{"compound": "gaseous Nb(tBu)F4", "system": "name: (tert-butyl)tetrafluoroniobium", "method": "ωB97M-V//ωB97X-D3(BJ)", "carbon 2p content of the orbital vacated by vertical electron removal [%]": 49, "niobium 4d content of the orbital vacated by vertical electron removal [%]": 22, "hydrogen 1s content of the orbital vacated by vertical electron removal [%]": 16, "fluorine 2p content of the orbital vacated by vertical electron removal [%]": 6, "r_rms of the orbital vacated on vertical ionisation [Å]": 1.9}